First-principles data

C transport along the Σ7 symmetric tilt grain boundary of fcc Rh (boundary plane (321), tilt axis [-111]) by DFT-PBEsol (remark: the same calculation in r2SCAN missed its lab check) → segregation energy from its most stable site in bulk Rh (negative if bound) -0.41 eV